Task: estimate the SevenNet-l3i5+D3(BJ) (machine-learned potential) result for BaSbTe2F (space group P21/c).
Answer: GH 12.44 GPa, Hill Young's modulus EH 32.37 GPa and ν_VRH 0.301

Q: What does Stillinger-Weber (force field) give for rhombohedral Cd₇HgS₇Se (space group R3m, No. 160)?
A: The GH is 37.65 GPa, the Hill Young's modulus EH is 93.45 GPa, the elastic stiffness coefficient c11 is 113.2 GPa, the elastic stiffness coefficient c12 is 34.68 GPa, the elastic stiffness coefficient c13 is 31.88 GPa and the elastic stiffness coefficient c33 is 117.9 GPa.

Q: What does PET-OMAD-S (machine-learned potential) give for K4Cu2AsSb (space group Amm2)?
A: The GH is 10.10 GPa, the Hill Young's modulus EH is 25.93 GPa, the ν_VRH is 0.284, the speed of sound (longitudinal, polycrystalline) is 3.137 km s⁻¹, the speed of sound (shear waves, polycrystal) is 1.724 km s⁻¹ and the θD^el is 185.5 K.

Q: What does PET-OMAD-S (machine-learned potential) give for orthorhombic Al₃InN₂Sb₂ (space group Cmm2, No. 35)?
A: The GH is 33.29 GPa, the Hill Young's modulus EH is 86.94 GPa, the ν_VRH is 0.306, the speed of sound (longitudinal, polycrystalline) is 4.864 km s⁻¹, the speed of sound (shear waves, polycrystal) is 2.573 km s⁻¹ and the θD^el is 319.3 K.

Task: estimate the N12 result for rhombohedral Cl₂KTl (space group R3̄m, No. 166).
Answer: GH 7.95 GPa, Hill Young's modulus EH 20.84 GPa, elastic stiffness coefficient c11 28.23 GPa, elastic stiffness coefficient c12 10.98 GPa and elastic stiffness coefficient c13 15.18 GPa

Q: What does PET-OMat-S (machine-learned potential) give for monoclinic As₄Ca₃Cd₂ (space group C2/m, No. 12)?
A: The GH is 21.19 GPa, the Hill Young's modulus EH is 54.59 GPa, the ν_VRH is 0.288, the speed of sound (longitudinal, polycrystalline) is 3.844 km s⁻¹, the speed of sound (shear waves, polycrystal) is 2.097 km s⁻¹ and the θD^el is 239.1 K.

Q: What does SevenNet-0 (machine-learned potential) give for tetragonal AsHfNi₅ (space group P4/mmm, No. 123)?
A: The GH is 48.55 GPa, the Hill Young's modulus EH is 133.7 GPa, the elastic stiffness coefficient c11 is 218.7 GPa, the elastic stiffness coefficient c12 is 161.7 GPa, the elastic stiffness coefficient c13 is 161.5 GPa and the elastic stiffness coefficient c33 is 223.3 GPa.

Q: What does PET-MAD-S 1.6 (machine-learned potential) give for rhombohedral S₇SeSn₃Ti (space group R3m, No. 160)?
A: The GH is 27.40 GPa, the Hill Young's modulus EH is 68.66 GPa, the elastic stiffness coefficient c11 is 83.31 GPa, the elastic stiffness coefficient c12 is 28.05 GPa, the elastic stiffness coefficient c13 is 24.18 GPa and the elastic stiffness coefficient c33 is 97.95 GPa.

Task: estimate the MACE-MPA-0 (machine-learned potential) result for LaMnCoP2 (space group F222).
Answer: GH 46.16 GPa, Hill Young's modulus EH 119.4 GPa, ν_VRH 0.293, speed of sound (longitudinal, polycrystalline) 4.876 km s⁻¹, speed of sound (shear waves, polycrystal) 2.637 km s⁻¹ and θD^el 349.6 K

Task: estimate the PET-OMAD-S (machine-learned potential) result for triclinic As₂S₂Sb₄Se (space group P1̄, No. 2) (P1̄ site ordering).
Answer: GH 12.01 GPa, Hill Young's modulus EH 29.95 GPa, maximum phonon frequency at Γ (simulation cell) 252.2 1/cm, energy difference ΔE with respect to the C2/m ordered configuration 0.237 meV per atom, ν_VRH 0.247 and speed of sound (longitudinal, polycrystalline) 2.547 km s⁻¹

Task: estimate the PET-OMat-S+D3(BJ) (machine-learned potential) result for trigonal Hg₃S₄Se₂Zn₃ (space group P3m1, No. 156).
Answer: GH 19.33 GPa, Hill Young's modulus EH 52.32 GPa, elastic stiffness coefficient c11 81.63 GPa, elastic stiffness coefficient c12 45.23 GPa, elastic stiffness coefficient c13 43.44 GPa and elastic stiffness coefficient c33 111.1 GPa

Q: What does rev-vdW-DF2 give for trigonal Sb₄Se₇Sn (space group P3̄m1, No. 164)?
A: The GH is 25.48 GPa, the Hill Young's modulus EH is 63.25 GPa, the elastic stiffness coefficient c11 is 89.01 GPa, the elastic stiffness coefficient c12 is 24.29 GPa, the elastic stiffness coefficient c13 is 26.33 GPa and the elastic stiffness coefficient c33 is 48.76 GPa.

Task: estimate the PET-MAD-S 1.6 (machine-learned potential) result for ZnHg2SSe2 (space group Cmc21).
Answer: GH 17.92 GPa, Hill Young's modulus EH 48.43 GPa, ν_VRH 0.351, speed of sound (longitudinal, polycrystalline) 3.340 km s⁻¹, speed of sound (shear waves, polycrystal) 1.599 km s⁻¹ and θD^el 180.9 K

Task: estimate the PET-MAD-S 1.6 (machine-learned potential) result for Ta4Nb3 (space group P6/mmm).
Answer: GH 56.92 GPa, Hill Young's modulus EH 152.0 GPa, elastic stiffness coefficient c11 244.0 GPa, elastic stiffness coefficient c12 107.0 GPa, elastic stiffness coefficient c13 104.4 GPa and elastic stiffness coefficient c33 269.1 GPa

Task: estimate the GGA-PBEsol result for cubic Cs₂IrNaO₆ (space group Fm3̄m, No. 225).
Answer: GH 22.77 GPa, Hill Young's modulus EH 58.14 GPa, elastic stiffness coefficient c11 67.08 GPa, elastic stiffness coefficient c12 31.56 GPa and elastic stiffness coefficient c44 26.89 GPa

Q: What does PET-OMat-S (machine-learned potential) give for orthorhombic Cr₃Ru (space group Cmcm, No. 63)?
A: The GH is 92.45 GPa, the Hill Young's modulus EH is 243.7 GPa, the ν_VRH is 0.318, the speed of sound (longitudinal, polycrystalline) is 6.308 km s⁻¹, the speed of sound (shear waves, polycrystal) is 3.259 km s⁻¹ and the θD^el is 471.1 K.